{"formula": "Pd4Au3Pb", "sg": "I4/mmm, #139", "xc": "r2SCAN", "formation energy per atom [eV/atom]": -0.2}